Sc2Ni3Ge in P63/mmc was studied in r²SCAN, where its imaginary dielectric function ε$_{2}$ (interband only) at 3 eV equals 13 and its imaginary dielectric function ε$_{2}$ (interband only) at 5 eV equals 6.4.
Within r2SCAN+rVV10, C10H9N3 in P-1 is found to have a calculated band gap E$_{g}$ of 2.70 eV.
Within r²SCAN, monoclinic Sc$_{4}$CSeS$_{2}$ in No. 10 is found to have a second-order elastic constant C$_{46}$ of 15.6 GPa.
CsCl-type ErMg was studied in r²SCAN, where its Drude plasma frequency equals 4.49 eV, its √⟨v_F²⟩ equals 4.26 ×10⁵ m/s and its λ × ρ$_{0}$ equals 11.3 ×10⁻¹⁶ Ω m².